Relaxed structures from a DFT study of the ligand transfer O* + SOF2 → O-SOF* + F*, which hands F to a top Mg atom (originally bonded to 5 O) on bare MgO(100)

They can include metastable forms and reference structures, such as a clean host or a free molecule. Learned potentials proposed many of the starting structures, and made any amorphous part.

A slab (F2Mg48O49S), relaxed in r2SCAN+rVV10 with the first 32 atoms held:
100
Lattice="11.8655 0 0 0 11.8655 0 0 0 20" pbc="T T F"
O 1.464 1.476 6
O 4.431 1.476 6
O 7.397 1.476 6
O 10.364 1.476 6
Mg 2.948 2.96 6.04
Mg 5.915 2.96 6.04
Mg 8.881 2.96 6.04
Mg 11.847 2.96 6.04
O 1.464 4.442 6
O 4.431 4.442 6
O 7.397 4.442 6
O 10.364 4.442 6
Mg 2.948 5.926 6.04
Mg 5.915 5.926 6.04
Mg 8.881 5.926 6.04
Mg 11.847 5.926 6.04
O 1.464 7.408 6
O 4.431 7.408 6
O 7.397 7.408 6
O 10.364 7.408 6
Mg 2.948 8.892 6.04
Mg 5.915 8.892 6.04
Mg 8.881 8.892 6.04
Mg 11.847 8.892 6.04
O 1.464 10.375 6
O 4.431 10.375 6
O 7.397 10.375 6
O 10.364 10.375 6
Mg 2.948 11.859 6.04
Mg 5.915 11.859 6.04
Mg 8.881 11.859 6.04
Mg 11.847 11.859 6.04
Mg 7.383 4.438 8.015
Mg 1.472 1.473 8.118
Mg 4.437 1.483 8.135
Mg 10.377 1.46 8.109
O 2.946 2.959 8.116
O 11.84 2.956 8.114
Mg 1.47 4.441 8.113
Mg 10.362 4.447 8.142
O 2.948 5.931 8.113
O 11.841 5.926 8.118
Mg 1.466 7.413 8.117
Mg 4.42 7.417 8.117
Mg 7.397 7.402 8.148
Mg 10.372 7.417 8.12
O 2.944 8.895 8.111
O 5.911 8.888 8.113
O 8.883 8.888 8.116
O 11.85 8.895 8.111
Mg 1.467 10.376 8.112
Mg 4.427 10.38 8.118
Mg 7.395 10.377 8.113
Mg 10.367 10.374 8.117
O 2.942 11.853 8.109
O 5.916 11.858 8.117
O 8.886 11.861 8.114
O 11.849 11.856 8.113
Mg 7.377 1.485 8.151
O 5.945 2.986 8.154
O 8.856 2.987 8.157
Mg 4.446 4.427 8.157
O 5.94 5.903 8.17
O 8.856 5.896 8.175
O 4.387 1.428 10.203
O 1.459 1.476 10.23
O 7.427 1.467 10.22
O 10.392 1.45 10.23
Mg 8.973 2.842 10.205
Mg 0.005 2.956 10.196
Mg 2.942 2.959 10.21
O 1.459 4.443 10.228
O 10.357 4.425 10.23
O 4.42 4.465 10.208
Mg 0.006 5.926 10.2
Mg 2.926 5.924 10.197
O 1.464 7.409 10.23
O 4.394 7.447 10.226
O 7.389 7.402 10.213
O 10.404 7.446 10.22
Mg 2.941 8.902 10.199
Mg 5.911 8.912 10.196
Mg 8.879 8.912 10.199
Mg 11.857 8.901 10.198
O 1.463 10.375 10.232
O 4.431 10.371 10.228
O 7.398 10.37 10.227
O 10.364 10.377 10.231
Mg 5.91 11.847 10.209
Mg 8.879 11.835 10.198
Mg 2.943 11.853 10.198
Mg 11.857 11.852 10.199
Mg 5.778 6.032 10.29
Mg 9.005 6.052 10.323
Mg 5.782 2.827 10.532
O 7.476 4.392 10.803
F 5.898 2.999 12.381
S 7.567 4.708 12.353
F 6.182 5.698 12.36
O 8.631 5.719 12.409

A slab (F2Mg48O49S), relaxed in r2SCAN+rVV10 with the first 32 atoms held:
100
Lattice="11.8655 0 0 0 11.8655 0 0 0 20" pbc="T T F"
O 1.464 1.476 6
O 4.431 1.476 6
O 7.397 1.476 6
O 10.364 1.476 6
Mg 2.948 2.96 6.04
Mg 5.915 2.96 6.04
Mg 8.881 2.96 6.04
Mg 11.847 2.96 6.04
O 1.464 4.442 6
O 4.431 4.442 6
O 7.397 4.442 6
O 10.364 4.442 6
Mg 2.948 5.926 6.04
Mg 5.915 5.926 6.04
Mg 8.881 5.926 6.04
Mg 11.847 5.926 6.04
O 1.464 7.408 6
O 4.431 7.408 6
O 7.397 7.408 6
O 10.364 7.408 6
Mg 2.948 8.892 6.04
Mg 5.915 8.892 6.04
Mg 8.881 8.892 6.04
Mg 11.847 8.892 6.04
O 1.464 10.375 6
O 4.431 10.375 6
O 7.397 10.375 6
O 10.364 10.375 6
Mg 2.948 11.859 6.04
Mg 5.915 11.859 6.04
Mg 8.881 11.859 6.04
Mg 11.847 11.859 6.04
Mg 4.435 1.491 8.015
Mg 1.472 1.477 8.148
Mg 10.362 1.478 8.113
O 8.881 2.958 8.117
O 11.851 2.962 8.113
Mg 7.39 4.436 8.135
Mg 10.359 4.446 8.118
Mg 1.457 4.454 8.117
O 2.943 5.926 8.112
O 5.915 5.927 8.116
O 8.886 5.931 8.109
O 11.844 5.93 8.111
Mg 1.461 7.407 8.117
Mg 4.433 7.403 8.113
Mg 7.401 7.401 8.118
Mg 10.362 7.407 8.112
O 2.947 8.898 8.118
O 5.917 8.899 8.114
O 8.883 8.89 8.113
O 11.844 8.889 8.111
Mg 1.456 10.367 8.12
Mg 4.427 10.377 8.142
Mg 7.413 10.362 8.11
Mg 10.365 10.372 8.117
O 8.878 11.853 8.113
O 11.851 11.856 8.116
O 2.978 0.017 8.174
O 5.887 0.017 8.157
Mg 7.388 1.497 8.151
O 2.971 2.933 8.17
O 5.888 2.929 8.153
Mg 4.446 4.428 8.157
O 7.407 1.446 10.22
O 1.471 1.484 10.213
O 10.369 1.476 10.227
Mg 8.892 2.963 10.209
Mg 11.827 2.963 10.196
O 10.368 4.442 10.228
O 1.427 4.479 10.226
O 4.409 4.453 10.207
O 7.445 4.487 10.203
Mg 2.95 5.947 10.197
Mg 5.915 5.932 10.21
Mg 8.886 5.93 10.199
Mg 11.837 5.932 10.199
O 1.464 7.409 10.23
O 4.431 7.415 10.227
O 7.397 7.414 10.23
O 10.364 7.41 10.232
Mg 2.947 8.867 10.2
Mg 5.918 8.869 10.196
Mg 8.887 8.882 10.199
Mg 11.838 8.882 10.198
O 1.427 10.334 10.22
O 7.423 10.347 10.23
O 4.449 10.382 10.23
O 10.362 10.375 10.231
Mg 6.031 11.766 10.205
Mg 8.904 11.86 10.198
Mg 11.827 11.86 10.199
Mg 2.842 3.095 10.29
Mg 2.821 11.734 10.323
Mg 6.046 3.091 10.533
O 4.482 1.397 10.803
O 3.156 0.241 12.409
S 4.167 1.306 12.353
F 3.176 2.69 12.36
F 5.876 2.974 12.381

A slab (F2Mg48O49S), relaxed in r2SCAN+rVV10 with the first 32 atoms held:
100
Lattice="11.8655 0 0 0 11.8655 0 0 0 20" pbc="T T F"
O 1.464 1.476 6
O 4.431 1.476 6
O 7.397 1.476 6
O 10.364 1.476 6
Mg 2.948 2.96 6.04
Mg 5.915 2.96 6.04
Mg 8.881 2.96 6.04
Mg 11.847 2.96 6.04
O 1.464 4.442 6
O 4.431 4.442 6
O 7.397 4.442 6
O 10.364 4.442 6
Mg 2.948 5.926 6.04
Mg 5.915 5.926 6.04
Mg 8.881 5.926 6.04
Mg 11.847 5.926 6.04
O 1.464 7.408 6
O 4.431 7.408 6
O 7.397 7.408 6
O 10.364 7.408 6
Mg 2.948 8.892 6.04
Mg 5.915 8.892 6.04
Mg 8.881 8.892 6.04
Mg 11.847 8.892 6.04
O 1.464 10.375 6
O 4.431 10.375 6
O 7.397 10.375 6
O 10.364 10.375 6
Mg 2.948 11.859 6.04
Mg 5.915 11.859 6.04
Mg 8.881 11.859 6.04
Mg 11.847 11.859 6.04
Mg 7.405 1.484 8.022
Mg 1.462 1.476 8.111
Mg 4.433 1.483 8.143
O 2.951 2.959 8.115
O 11.847 2.964 8.112
Mg 1.466 4.447 8.116
Mg 4.428 4.446 8.124
Mg 10.371 4.449 8.12
O 2.945 5.93 8.11
O 5.912 5.924 8.114
O 8.886 5.926 8.112
O 11.852 5.93 8.111
Mg 1.464 7.408 8.112
Mg 4.428 7.405 8.117
Mg 7.398 7.406 8.112
Mg 10.368 7.409 8.117
O 2.946 8.89 8.113
O 5.909 8.895 8.112
O 8.881 8.895 8.115
O 11.851 8.888 8.11
Mg 1.461 10.372 8.117
Mg 4.418 10.362 8.112
Mg 7.405 10.377 8.143
Mg 10.368 10.372 8.124
O 2.951 11.853 8.112
O 11.845 11.856 8.114
O 5.94 0.018 8.157
O 8.85 0.017 8.172
Mg 10.354 1.476 8.152
O 5.938 2.929 8.172
O 8.858 2.937 8.169
Mg 7.398 4.432 8.153
O 1.465 1.476 10.226
O 4.421 1.453 10.218
O 10.372 1.486 10.204
Mg 0.002 2.96 10.196
Mg 2.929 2.96 10.2
O 1.466 4.442 10.228
O 4.391 4.478 10.214
O 7.408 4.451 10.204
O 10.407 4.486 10.223
Mg 2.942 5.931 10.197
Mg 5.917 5.937 10.2
Mg 8.882 5.947 10.196
Mg 11.856 5.935 10.199
O 1.466 7.41 10.233
O 4.432 7.411 10.23
O 7.397 7.409 10.226
O 10.364 7.41 10.229
Mg 2.94 8.884 10.199
Mg 5.914 8.869 10.195
Mg 8.881 8.873 10.2
Mg 11.853 8.885 10.197
O 4.405 10.349 10.232
O 10.4 10.335 10.214
O 1.467 10.375 10.23
O 7.375 10.365 10.218
Mg 5.815 11.758 10.218
Mg 2.925 11.858 10.195
Mg 11.859 11.861 10.2
Mg 9.01 3.089 10.339
Mg 5.796 3.072 10.364
Mg 8.994 11.74 10.364
O 7.309 1.387 10.764
F 8.761 0.139 12.302
S 7.549 1.627 12.327
F 6.061 2.842 12.301
O 8.579 2.658 12.385

A slab (F2Mg48O49S), relaxed in r2SCAN+rVV10 with the first 32 atoms held:
100
Lattice="11.8655 0 0 0 11.8655 0 0 0 20" pbc="T T F"
O 1.464 1.476 6
O 4.431 1.476 6
O 7.397 1.476 6
O 10.364 1.476 6
Mg 2.948 2.96 6.04
Mg 5.915 2.96 6.04
Mg 8.881 2.96 6.04
Mg 11.847 2.96 6.04
O 1.464 4.442 6
O 4.431 4.442 6
O 7.397 4.442 6
O 10.364 4.442 6
Mg 2.948 5.926 6.04
Mg 5.915 5.926 6.04
Mg 8.881 5.926 6.04
Mg 11.847 5.926 6.04
O 1.464 7.408 6
O 4.431 7.408 6
O 7.397 7.408 6
O 10.364 7.408 6
Mg 2.948 8.892 6.04
Mg 5.915 8.892 6.04
Mg 8.881 8.892 6.04
Mg 11.847 8.892 6.04
O 1.464 10.375 6
O 4.431 10.375 6
O 7.397 10.375 6
O 10.364 10.375 6
Mg 2.948 11.859 6.04
Mg 5.915 11.859 6.04
Mg 8.881 11.859 6.04
Mg 11.847 11.859 6.04
Mg 7.359 4.405 7.992
O 8.884 0.002 8.131
Mg 1.484 1.473 8.119
Mg 10.376 1.458 8.108
O 2.944 2.97 8.119
O 5.942 2.981 8.06
O 11.839 2.963 8.116
Mg 1.479 4.442 8.109
Mg 10.37 4.443 8.124
O 2.948 5.93 8.123
O 11.834 5.931 8.12
Mg 1.469 7.414 8.116
Mg 4.411 7.413 8.114
Mg 7.39 7.404 8.139
Mg 10.379 7.43 8.107
O 2.937 8.89 8.109
O 5.914 8.874 8.118
O 8.884 8.88 8.12
O 11.845 8.894 8.116
Mg 1.469 10.38 8.11
Mg 4.429 10.39 8.126
Mg 7.387 10.392 8.125
Mg 10.363 10.382 8.12
O 2.94 11.851 8.112
O 11.847 11.856 8.112
Mg 4.473 1.496 8.165
Mg 7.346 1.502 8.192
O 8.87 3.003 8.161
Mg 4.47 4.395 8.196
O 5.945 5.895 8.19
O 8.85 5.892 8.169
O 5.919 11.851 8.157
O 1.455 1.478 10.229
O 4.327 1.452 10.2
O 10.415 1.459 10.235
Mg 0.029 2.949 10.191
Mg 9.022 2.858 10.199
Mg 2.967 2.973 10.189
O 1.446 4.448 10.23
O 10.344 4.45 10.248
Mg 0.01 5.93 10.194
Mg 2.919 5.927 10.208
Mg 8.997 6.048 10.209
O 1.455 7.412 10.237
O 4.392 7.446 10.225
O 7.403 7.372 10.239
O 10.391 7.439 10.242
Mg 2.935 8.9 10.196
Mg 5.902 8.883 10.191
Mg 8.881 8.921 10.197
Mg 11.856 8.91 10.199
O 4.405 10.328 10.221
O 7.407 10.339 10.23
O 1.455 10.374 10.234
O 10.363 10.379 10.238
Mg 8.875 11.849 10.217
Mg 2.935 11.854 10.202
Mg 11.86 11.857 10.197
O 7.501 1.56 10.252
O 4.401 4.491 10.3
Mg 5.752 6.02 10.277
Mg 5.879 11.701 10.392
Mg 5.825 2.285 11.124
O 7.636 4.608 11.069
F 5.875 0.628 12.159
F 6.103 5.841 12.441
S 7.236 4.595 12.541
O 6.388 3.43 12.758

A slab (F2Mg48O49S), relaxed in r2SCAN+rVV10 with the first 32 atoms held:
100
Lattice="11.8655 0 0 0 11.8655 0 0 0 22.5" pbc="T T F"
O 1.464 1.476 6
O 4.431 1.476 6
O 7.397 1.476 6
O 10.364 1.476 6
Mg 2.948 2.96 6.04
Mg 5.915 2.96 6.04
Mg 8.881 2.96 6.04
Mg 11.847 2.96 6.04
O 1.464 4.442 6
O 4.431 4.442 6
O 7.397 4.442 6
O 10.364 4.442 6
Mg 2.948 5.926 6.04
Mg 5.915 5.926 6.04
Mg 8.881 5.926 6.04
Mg 11.847 5.926 6.04
O 1.464 7.408 6
O 4.431 7.408 6
O 7.397 7.408 6
O 10.364 7.408 6
Mg 2.948 8.892 6.04
Mg 5.915 8.892 6.04
Mg 8.881 8.892 6.04
Mg 11.847 8.892 6.04
O 1.464 10.375 6
O 4.431 10.375 6
O 7.397 10.375 6
O 10.364 10.375 6
Mg 2.948 11.859 6.04
Mg 5.915 11.859 6.04
Mg 8.881 11.859 6.04
Mg 11.847 11.859 6.04
Mg 7.405 1.484 8.022
Mg 1.462 1.476 8.112
Mg 4.433 1.483 8.143
O 2.951 2.959 8.115
O 11.847 2.964 8.112
Mg 1.465 4.447 8.117
Mg 4.428 4.446 8.124
Mg 10.371 4.45 8.12
O 2.945 5.93 8.11
O 5.912 5.924 8.114
O 8.885 5.926 8.112
O 11.852 5.93 8.111
Mg 1.464 7.408 8.112
Mg 4.428 7.405 8.117
Mg 7.398 7.406 8.112
Mg 10.368 7.409 8.116
O 2.946 8.89 8.113
O 5.909 8.895 8.112
O 8.881 8.895 8.115
O 11.851 8.888 8.11
Mg 1.461 10.372 8.117
Mg 4.418 10.362 8.111
Mg 7.405 10.377 8.143
Mg 10.368 10.372 8.124
O 2.951 11.853 8.112
O 11.845 11.856 8.113
O 5.94 0.018 8.157
O 8.85 0.017 8.173
Mg 10.354 1.476 8.153
O 5.939 2.929 8.173
O 8.858 2.936 8.169
Mg 7.398 4.433 8.153
O 1.465 1.476 10.226
O 4.421 1.452 10.219
O 10.372 1.486 10.204
Mg 0.003 2.96 10.196
Mg 2.929 2.959 10.201
O 1.466 4.443 10.229
O 4.391 4.478 10.214
O 7.408 4.451 10.204
O 10.407 4.486 10.223
Mg 2.941 5.931 10.198
Mg 5.917 5.938 10.2
Mg 8.881 5.947 10.196
Mg 11.856 5.935 10.199
O 1.466 7.41 10.232
O 4.431 7.411 10.23
O 7.398 7.409 10.226
O 10.364 7.41 10.228
Mg 2.94 8.884 10.199
Mg 5.914 8.869 10.195
Mg 8.881 8.873 10.2
Mg 11.853 8.885 10.197
O 4.405 10.349 10.232
O 10.4 10.335 10.213
O 1.466 10.375 10.23
O 7.374 10.365 10.218
Mg 5.814 11.758 10.218
Mg 2.925 11.858 10.195
Mg 11.859 11.861 10.2
Mg 9.01 3.089 10.339
Mg 5.796 3.073 10.363
Mg 8.994 11.74 10.364
O 7.309 1.387 10.764
F 8.763 0.138 12.301
S 7.55 1.628 12.327
F 6.061 2.84 12.301
O 8.581 2.659 12.384

A slab (F2Mg48O49S), relaxed in r2SCAN+rVV10 with the first 32 atoms held:
100
Lattice="11.8655 0 0 0 11.8655 0 0 0 22.5" pbc="T T F"
O 1.464 1.476 6
O 4.431 1.476 6
O 7.397 1.476 6
O 10.364 1.476 6
Mg 2.948 2.96 6.04
Mg 5.915 2.96 6.04
Mg 8.881 2.96 6.04
Mg 11.847 2.96 6.04
O 1.464 4.442 6
O 4.431 4.442 6
O 7.397 4.442 6
O 10.364 4.442 6
Mg 2.948 5.926 6.04
Mg 5.915 5.926 6.04
Mg 8.881 5.926 6.04
Mg 11.847 5.926 6.04
O 1.464 7.408 6
O 4.431 7.408 6
O 7.397 7.408 6
O 10.364 7.408 6
Mg 2.948 8.892 6.04
Mg 5.915 8.892 6.04
Mg 8.881 8.892 6.04
Mg 11.847 8.892 6.04
O 1.464 10.375 6
O 4.431 10.375 6
O 7.397 10.375 6
O 10.364 10.375 6
Mg 2.948 11.859 6.04
Mg 5.915 11.859 6.04
Mg 8.881 11.859 6.04
Mg 11.847 11.859 6.04
Mg 4.423 4.435 8.022
Mg 1.458 1.469 8.12
Mg 7.4 1.472 8.124
Mg 10.363 1.472 8.116
O 8.878 2.959 8.115
O 11.847 2.954 8.112
Mg 7.396 4.435 8.143
Mg 10.367 4.442 8.112
O 8.877 5.931 8.112
O 11.849 5.928 8.114
Mg 1.461 7.411 8.124
Mg 4.424 7.407 8.143
Mg 7.411 7.422 8.111
Mg 10.368 7.412 8.117
O 2.948 8.889 8.115
O 5.92 8.889 8.112
O 8.883 8.894 8.113
O 11.843 8.895 8.11
Mg 1.461 10.374 8.116
Mg 4.431 10.378 8.112
Mg 7.401 10.379 8.117
Mg 10.364 10.376 8.112
O 2.943 11.858 8.112
O 5.917 11.86 8.114
O 8.884 11.854 8.11
O 11.842 11.854 8.111
Mg 4.431 1.486 8.153
O 2.971 2.982 8.169
O 5.89 2.99 8.173
Mg 1.475 4.442 8.153
O 2.979 5.901 8.173
O 5.889 5.9 8.157
O 1.421 1.433 10.223
O 7.438 1.44 10.214
O 4.421 1.468 10.204
O 10.362 1.476 10.229
Mg 8.899 2.959 10.2
Mg 11.826 2.958 10.196
O 1.456 4.432 10.204
O 10.364 4.443 10.226
O 7.408 4.466 10.218
Mg 8.904 5.926 10.195
Mg 11.835 5.922 10.2
Mg 6.014 6.026 10.218
O 1.429 7.449 10.214
O 4.454 7.419 10.218
O 7.424 7.435 10.232
O 10.362 7.408 10.23
Mg 2.948 8.911 10.2
Mg 5.915 8.915 10.195
Mg 8.888 8.899 10.199
Mg 11.842 8.898 10.197
O 1.465 10.374 10.228
O 4.431 10.375 10.226
O 7.397 10.373 10.23
O 10.363 10.374 10.232
Mg 2.947 11.837 10.196
Mg 5.911 11.847 10.2
Mg 11.838 11.849 10.199
Mg 8.887 11.853 10.197
Mg 2.818 2.829 10.339
Mg 6.033 2.847 10.363
Mg 2.835 6.044 10.363
O 4.52 4.531 10.764
F 5.768 3.077 12.301
S 4.279 4.29 12.326
F 3.067 5.78 12.301
O 3.248 3.26 12.384

A slab (F2Mg48O49S), relaxed in r2SCAN+rVV10 with the first 32 atoms held:
100
Lattice="11.8655 0 0 0 11.8655 0 0 0 22.5" pbc="T T F"
O 1.464 1.476 6
O 4.431 1.476 6
O 7.397 1.476 6
O 10.364 1.476 6
Mg 2.948 2.96 6.04
Mg 5.915 2.96 6.04
Mg 8.881 2.96 6.04
Mg 11.847 2.96 6.04
O 1.464 4.442 6
O 4.431 4.442 6
O 7.397 4.442 6
O 10.364 4.442 6
Mg 2.948 5.926 6.04
Mg 5.915 5.926 6.04
Mg 8.881 5.926 6.04
Mg 11.847 5.926 6.04
O 1.464 7.408 6
O 4.431 7.408 6
O 7.397 7.408 6
O 10.364 7.408 6
Mg 2.948 8.892 6.04
Mg 5.915 8.892 6.04
Mg 8.881 8.892 6.04
Mg 11.847 8.892 6.04
O 1.464 10.375 6
O 4.431 10.375 6
O 7.397 10.375 6
O 10.364 10.375 6
Mg 2.948 11.859 6.04
Mg 5.915 11.859 6.04
Mg 8.881 11.859 6.04
Mg 11.847 11.859 6.04
Mg 7.383 4.438 8.015
Mg 1.472 1.473 8.118
Mg 4.437 1.483 8.135
Mg 10.377 1.46 8.109
O 2.946 2.959 8.116
O 11.84 2.956 8.114
Mg 1.47 4.441 8.113
Mg 10.362 4.447 8.142
O 2.948 5.931 8.113
O 11.841 5.926 8.118
Mg 1.466 7.413 8.117
Mg 4.42 7.417 8.117
Mg 7.397 7.402 8.148
Mg 10.372 7.417 8.12
O 2.944 8.895 8.111
O 5.911 8.888 8.113
O 8.883 8.888 8.116
O 11.85 8.895 8.111
Mg 1.467 10.376 8.112
Mg 4.427 10.38 8.118
Mg 7.395 10.377 8.113
Mg 10.367 10.374 8.117
O 2.942 11.853 8.109
O 5.916 11.858 8.117
O 8.886 11.861 8.114
O 11.849 11.856 8.113
Mg 7.377 1.485 8.151
O 5.945 2.986 8.154
O 8.856 2.987 8.157
Mg 4.445 4.427 8.157
O 5.94 5.903 8.17
O 8.856 5.896 8.175
O 4.387 1.428 10.203
O 1.459 1.476 10.23
O 7.427 1.467 10.22
O 10.392 1.45 10.23
Mg 8.973 2.842 10.205
Mg 0.005 2.956 10.196
Mg 2.942 2.959 10.21
O 1.459 4.443 10.228
O 10.357 4.424 10.23
O 4.42 4.465 10.208
Mg 0.006 5.926 10.2
Mg 2.926 5.924 10.197
O 1.464 7.409 10.229
O 4.394 7.447 10.226
O 7.389 7.402 10.213
O 10.404 7.446 10.22
Mg 2.941 8.902 10.199
Mg 5.911 8.912 10.196
Mg 8.879 8.912 10.199
Mg 11.857 8.901 10.198
O 1.463 10.375 10.232
O 4.431 10.371 10.228
O 7.398 10.37 10.227
O 10.364 10.377 10.231
Mg 5.91 11.847 10.209
Mg 8.879 11.835 10.198
Mg 2.943 11.853 10.198
Mg 11.857 11.852 10.199
Mg 5.778 6.032 10.29
Mg 9.005 6.052 10.323
Mg 5.782 2.827 10.532
O 7.476 4.392 10.803
F 5.898 2.999 12.381
S 7.567 4.708 12.353
F 6.182 5.697 12.36
O 8.631 5.718 12.409

A slab (F2Mg48O49S), relaxed in r2SCAN+rVV10 with the first 32 atoms held:
100
Lattice="11.8655 0 0 0 11.8655 0 0 0 22.5" pbc="T T F"
O 1.464 1.476 6
O 4.431 1.476 6
O 7.397 1.476 6
O 10.364 1.476 6
Mg 2.948 2.96 6.04
Mg 5.915 2.96 6.04
Mg 8.881 2.96 6.04
Mg 11.847 2.96 6.04
O 1.464 4.442 6
O 4.431 4.442 6
O 7.397 4.442 6
O 10.364 4.442 6
Mg 2.948 5.926 6.04
Mg 5.915 5.926 6.04
Mg 8.881 5.926 6.04
Mg 11.847 5.926 6.04
O 1.464 7.408 6
O 4.431 7.408 6
O 7.397 7.408 6
O 10.364 7.408 6
Mg 2.948 8.892 6.04
Mg 5.915 8.892 6.04
Mg 8.881 8.892 6.04
Mg 11.847 8.892 6.04
O 1.464 10.375 6
O 4.431 10.375 6
O 7.397 10.375 6
O 10.364 10.375 6
Mg 2.948 11.859 6.04
Mg 5.915 11.859 6.04
Mg 8.881 11.859 6.04
Mg 11.847 11.859 6.04
Mg 4.435 1.491 8.015
Mg 1.472 1.477 8.148
Mg 10.362 1.478 8.113
O 8.881 2.958 8.117
O 11.851 2.962 8.113
Mg 7.39 4.436 8.135
Mg 10.359 4.446 8.118
Mg 1.457 4.454 8.117
O 2.943 5.926 8.112
O 5.915 5.927 8.116
O 8.886 5.931 8.109
O 11.844 5.93 8.111
Mg 1.461 7.407 8.117
Mg 4.433 7.403 8.113
Mg 7.401 7.401 8.118
Mg 10.362 7.407 8.112
O 2.947 8.898 8.118
O 5.917 8.899 8.114
O 8.883 8.89 8.113
O 11.844 8.889 8.111
Mg 1.456 10.367 8.12
Mg 4.427 10.377 8.142
Mg 7.413 10.362 8.11
Mg 10.365 10.372 8.117
O 8.878 11.853 8.113
O 11.851 11.856 8.116
O 2.978 0.017 8.174
O 5.887 0.017 8.157
Mg 7.388 1.497 8.151
O 2.971 2.933 8.17
O 5.888 2.929 8.153
Mg 4.446 4.428 8.157
O 7.407 1.446 10.22
O 1.471 1.484 10.213
O 10.369 1.476 10.227
Mg 8.892 2.963 10.209
Mg 11.827 2.963 10.196
O 10.368 4.442 10.228
O 1.427 4.479 10.226
O 4.409 4.453 10.207
O 7.445 4.486 10.203
Mg 2.95 5.947 10.197
Mg 5.915 5.931 10.21
Mg 8.886 5.93 10.199
Mg 11.837 5.932 10.199
O 1.464 7.409 10.23
O 4.431 7.415 10.227
O 7.397 7.414 10.23
O 10.364 7.41 10.232
Mg 2.947 8.867 10.2
Mg 5.918 8.869 10.196
Mg 8.887 8.882 10.199
Mg 11.838 8.882 10.198
O 1.427 10.334 10.22
O 7.423 10.347 10.23
O 4.449 10.382 10.229
O 10.362 10.375 10.231
Mg 6.032 11.766 10.205
Mg 8.904 11.86 10.198
Mg 11.827 11.86 10.199
Mg 2.842 3.095 10.29
Mg 2.821 11.734 10.323
Mg 6.046 3.091 10.533
O 4.482 1.397 10.803
O 3.156 0.241 12.409
S 4.167 1.305 12.353
F 3.176 2.69 12.36
F 5.876 2.973 12.381

A slab (F2Mg48O49S), relaxed in r2SCAN+rVV10 with the first 32 atoms held:
100
Lattice="11.8655 0 0 0 11.8655 0 0 0 22.5" pbc="T T F"
O 1.464 1.476 6
O 4.431 1.476 6
O 7.397 1.476 6
O 10.364 1.476 6
Mg 2.948 2.96 6.04
Mg 5.915 2.96 6.04
Mg 8.881 2.96 6.04
Mg 11.847 2.96 6.04
O 1.464 4.442 6
O 4.431 4.442 6
O 7.397 4.442 6
O 10.364 4.442 6
Mg 2.948 5.926 6.04
Mg 5.915 5.926 6.04
Mg 8.881 5.926 6.04
Mg 11.847 5.926 6.04
O 1.464 7.408 6
O 4.431 7.408 6
O 7.397 7.408 6
O 10.364 7.408 6
Mg 2.948 8.892 6.04
Mg 5.915 8.892 6.04
Mg 8.881 8.892 6.04
Mg 11.847 8.892 6.04
O 1.464 10.375 6
O 4.431 10.375 6
O 7.397 10.375 6
O 10.364 10.375 6
Mg 2.948 11.859 6.04
Mg 5.915 11.859 6.04
Mg 8.881 11.859 6.04
Mg 11.847 11.859 6.04
Mg 7.393 4.428 8.015
Mg 1.47 1.472 8.118
Mg 4.438 1.482 8.134
Mg 10.372 1.465 8.117
O 2.947 2.961 8.117
O 11.843 2.956 8.114
Mg 1.466 4.44 8.113
Mg 10.357 4.442 8.148
O 2.951 5.931 8.114
O 11.843 5.928 8.116
Mg 1.464 7.412 8.117
Mg 4.415 7.422 8.11
Mg 7.402 7.407 8.142
Mg 10.372 7.417 8.12
O 2.945 8.894 8.113
O 5.912 8.885 8.114
O 8.881 8.886 8.118
O 11.85 8.895 8.111
Mg 1.466 10.377 8.112
Mg 4.428 10.383 8.118
Mg 7.396 10.381 8.113
Mg 10.368 10.376 8.116
O 2.943 11.853 8.109
O 5.914 11.857 8.116
O 8.886 11.858 8.113
O 11.85 11.854 8.111
Mg 7.382 1.49 8.157
O 5.941 2.99 8.154
O 8.857 2.985 8.17
Mg 4.44 4.422 8.151
O 5.942 5.902 8.157
O 8.851 5.901 8.174
O 4.384 1.431 10.203
O 10.402 1.439 10.226
O 1.461 1.476 10.229
O 7.419 1.465 10.207
Mg 0.002 2.956 10.196
Mg 2.937 2.956 10.209
O 1.46 4.443 10.228
O 10.358 4.435 10.213
O 4.422 4.473 10.22
Mg 0.002 5.924 10.199
Mg 2.925 5.924 10.198
Mg 5.797 6.018 10.205
O 1.466 7.409 10.23
O 4.405 7.437 10.23
O 7.379 7.402 10.229
O 10.401 7.45 10.22
Mg 2.941 8.901 10.199
Mg 5.911 8.915 10.196
Mg 8.881 8.916 10.2
Mg 11.857 8.902 10.198
O 1.465 10.374 10.232
O 4.431 10.369 10.23
O 7.397 10.369 10.228
O 10.364 10.374 10.23
Mg 8.879 11.837 10.197
Mg 2.943 11.854 10.198
Mg 5.913 11.852 10.21
Mg 11.857 11.852 10.199
Mg 8.987 2.824 10.29
Mg 9.008 6.051 10.323
Mg 5.783 2.826 10.532
O 7.348 4.521 10.802
F 5.954 2.944 12.38
F 8.652 3.229 12.36
S 7.661 4.613 12.352
O 8.671 5.678 12.409
